First-principles data

Pu2H3Cl in P-3m1, #164
functional: DFT (r2SCAN)
avg. Bader charge (Pu): 1.39 e
avg. Bader charge (H): -0.64 e
avg. Bader charge (Cl): -0.86 e

barium terbium niobium oxide Ba2TbNbO6 in I4/m, #87
functional: DFT (r2SCAN)
avg. Bader charge (Ba): 1.58 e
avg. Bader charge (Tb): 2.16 e
avg. Bader charge (Nb): 2.87 e
avg. Bader charge (O): -1.36 e

thallium silver iodide Tl2AgI3 in R-3, #148
functional: r2SCAN+rVV10
avg. Bader charge (Tl): 0.60 e
avg. Bader charge (Ag): 0.34 e
avg. Bader charge (I): -0.51 e

Sc-Rh-In compound Sc6RhIn3 in P21/m, #11
functional: DFT (r2SCAN)
avg. Bader charge (Sc): 1.28 e
avg. Bader charge (Rh): -2.67 e
avg. Bader charge (In): -1.67 e

cadmium tetraphosphide in P21/c, #14
functional: DFT (r2SCAN)
avg. Bader charge (Cd): 0.76 e
avg. Bader charge (P): -0.19 e

C7H4AgNO5 in P21/c, #14
functional: r2SCAN+rVV10
avg. Bader charge (Ag): 0.66 e
avg. Bader charge (C): 0.35 e
avg. Bader charge (O): -0.92 e
avg. Bader charge (N): 0.39 e
avg. Bader charge (H): 0.27 e

RaSr2Mn2Si4O14 in C2, #5
functional: r2SCAN+U
avg. Bader charge (Ra): 1.69 e
avg. Bader charge (Sr): 1.67 e
avg. Bader charge (Mn): 1.85 e
avg. Bader charge (Si): 3.31 e
avg. Bader charge (O): -1.57 e

YPdZn in Cmcm
functional: DFT (r2SCAN)
avg. Bader charge (Y): 1.65 e
avg. Bader charge (Pd): -1.43 e
avg. Bader charge (Zn): -0.21 e

strontium lanthanum palladium phosphide SrLaPd2P2 in P-3m1, #164
functional: DFT (r2SCAN)
avg. Bader charge (Sr): 1.44 e
avg. Bader charge (La): 1.69 e
avg. Bader charge (Pd): -0.56 e
avg. Bader charge (P): -1.00 e

TlIn2UI6 in R3
functional: r2SCAN+U
avg. Bader charge (Tl): 0.64 e
avg. Bader charge (In): 0.67 e
avg. Bader charge (U): 1.88 e
avg. Bader charge (I): -0.64 e

Y-In-Ga compound Y2InGa in P4/mmm, #123
functional: DFT (r2SCAN)
avg. Bader charge (Y): 1.41 e
avg. Bader charge (In): -1.29 e
avg. Bader charge (Ga): -1.53 e

MgCo2IrC in P4/mmm
functional: DFT (r2SCAN)
avg. Bader charge (Mg): 1.62 e
avg. Bader charge (Co): 0.15 e
avg. Bader charge (Ir): -0.79 e
avg. Bader charge (C): -1.13 e